First-principles data

r²SCAN run on Ti2TaOs2Au2 [I4/mmm, no. 139] finished: formation energy from the elements = -0.44 eV atom⁻¹